Computed values

SrCaCdAsP (space group Cmc2₁) by HISS+SOC -> computed band gap 1.85 eV
CsLaSe₂O₈ (space group P3̄m1) by PBEsol -> elastic constant C44 9.24 GPa, longitudinal speed of sound in a polycrystal 2.837 km/s